Calculated properties

hexagonal Ca₂Sr₂Na [P6₃/mmc] / DFT-r2SCAN / volume: 48.2 Å³ per atom